According to r²SCAN, CeFe2H6 in P6/mmm, No. 191 has a field gradient Vzz (Fe) of 0.45 ×10²¹ V/m², a field gradient's asymmetry (Fe) of 0.00, a field gradient Vzz (H) of -0.39 ×10²¹ V/m², a field gradient's asymmetry (H) of 0.34, a quadrupole coupling size (H) of 0.027 MHz and a highest NQR line (H) of 0.022 MHz.
According to r²SCAN, Ca2Mn2NP2 in C2/m, No. 12 has a field gradient Vzz (Ca) of 1.41 ×10²¹ V/m², a field gradient's asymmetry (Ca) of 0.54, a quadrupole coupling size (Ca) of 1.39 MHz, a highest NQR line (Ca) of 0.288 MHz, a field gradient Vzz (Mn) of -4.80 ×10²¹ V/m² and a field gradient's asymmetry (Mn) of 0.71.
At the r2SCAN+rVV10 level, BaPtTe in P-6m2, No. 187 shows a field gradient Vzz (Ba) of -3.73 ×10²¹ V/m², a field gradient's asymmetry (Ba) of 0.00, a quadrupole coupling size (Ba) of 21.3 MHz, a highest NQR line (Ba) of 10.6 MHz, a field gradient Vzz (Te) of -31.5 ×10²¹ V/m² and a field gradient's asymmetry (Te) of 0.00.
At the r²SCAN level, Al3Cu2Hf3Pd in P-62m, No. 189 shows a field gradient Vzz (Hf) of -19.2 ×10²¹ V/m², a field gradient's asymmetry (Hf) of 0.34, a quadrupole coupling size (Hf) of 1564 MHz, a highest NQR line (Hf) of 331 MHz, a field gradient Vzz (Pd) of -5.51 ×10²¹ V/m² and a field gradient's asymmetry (Pd) of 0.00.
At the r²SCAN level, TaRhB in Cmcm shows a field gradient Vzz (Ta) of 4.06 ×10²¹ V/m², a field gradient's asymmetry (Ta) of 0.60, a quadrupole coupling size (Ta) of 311 MHz, a highest NQR line (Ta) of 64.1 MHz, a field gradient Vzz (Rh) of -8.74 ×10²¹ V/m² and a field gradient's asymmetry (Rh) of 0.30.
According to r2SCAN+rVV10, AgSe5Sr2Zr in Cmc21, No. 36 has a field gradient Vzz (Ag) of -4.10 ×10²¹ V/m², a field gradient's asymmetry (Ag) of 0.09, a field gradient Vzz (Zr) of -4.01 ×10²¹ V/m², a field gradient's asymmetry (Zr) of 0.21, a quadrupole coupling size (Zr) of 17.1 MHz and a highest NQR line (Zr) of 5.07 MHz.
According to r²SCAN, ErRh4B4 in P42/nmc has a field gradient Vzz (Rh) of -3.00 ×10²¹ V/m², a field gradient's asymmetry (Rh) of 0.49, a field gradient Vzz (B) of -0.43 ×10²¹ V/m², a field gradient's asymmetry (B) of 0.48, a quadrupole coupling size (B) of 0.423 MHz and a highest NQR line (B) of 0.220 MHz.
At the r²SCAN level, PdRhY2 in P4/mmm, No. 123 shows a field gradient Vzz (Y) of -1.90 ×10²¹ V/m², a field gradient's asymmetry (Y) of 0.34, a field gradient Vzz (Rh) of -1.77 ×10²¹ V/m², a field gradient's asymmetry (Rh) of 0.00, a field gradient Vzz (Pd) of 0.93 ×10²¹ V/m² and a field gradient's asymmetry (Pd) of 0.00.